Q: What does PBEsol give for a neutral As interstitial in Sb2AsS2 [C2/m] (30-atom cell, from the pure elements)?
A: The defect formation energy is 2.38 eV.

Q: What does PBEsol give for a Ti_Mo (q = 0) center (next to 6 Si) in ZrTi3Mo4Si8 [No. 5] (32-atom cell, from the pure elements)?
A: The defect formation energy is -0.43 eV.

Q: What does PBE give for a V_Cu (q = 0) center (site 1 of 2) in copper zinc tin sulphide [No. 82] (32-atom cell, from the pure elements)?
A: The defect formation energy is 0.79 eV.

Q: What does PBEsol give for a V_S (q = 0) center in a sheet of tantalum disulphide (36-atom cell, Ta-rich)?
A: The defect formation energy is 0.45 eV.

Task: estimate the r2SCAN+rVV10 result for a Te_i (q = 0) center in GeBi3SbTe7 [No. 156] (36-atom cell, from the pure elements) (remark: doubtful).
Answer: defect formation energy 1.76 eV

Task: estimate the PET-OMat-S (machine-learned potential) result for a V_Ta (q = 0) center in Ta2NbRu3 [No. 123] (24-atom cell, from the pure elements).
Answer: defect formation energy 1.71 eV

Q: What does PET-OMAD-S (machine-learned potential) give for a neutral Ti vacancy (next to 1 C and 2 N) in Ti4CN [Cmmm] (24-atom cell, from the pure elements)?
A: The defect formation energy is 4.02 eV.

Q: What does MACE-MPA-0 (machine-learned potential) give for a neutral Re vacancy (site 2 of 2) in Re3Ir [I4/mmm] (32-atom cell, Re-rich)?
A: The defect formation energy is 3.09 eV.